First-principles data

Formula	System	Functional	Bond length from La to the ligand's phosphoryl O [Å]	Shortest La–OH2 bond length [Å]	La–H2O bond length (max) [Å]
La(H2PO4)(H2O)8²⁺ (aq)	tricapped trigonal prismatic, singlet, ligand bound by 1 phosphoryl O, protonated at phosphoryl O ×2; ligand, in any protonation state: phosphate	B3LYP-D4/C-PCM with no outer waters	2.538	2.654	2.697